Computed values

crystal  case  theory  remark  Gibbs energy of activation at 25 °C taken as the largest increase from the reactants or any preceding minimum [kJ/mol]  lg(k/s⁻¹) per bond from Eyring theory at 25 °C and c(etchant) = 1 mol/L  log k2 (Eyring, per bond, k2 in M⁻¹ s⁻¹, 25 °C, infinite dilution)
aqueous oxidation of the Si-Si bond of Si(SiH3)(SnH3)(OH)-SiH3 (a cluster model of SiGeSn) by peracetic acid  3 further explicit waters, etchant at 1 mol/L, multistep oxidation  ωB97M-V/SMD//B3LYP-D4  this method missed its lab check  84.7  -2.0  -2.0